Task: estimate the DFT (PBEsol) result for Br2Cl4K2Os (Imm2, No. 44) (at 1 GPa).
Answer: distance from osmium to the furthest atom in its first coordination sphere 2.457 Å and (V − V0)/V0 -5.044 %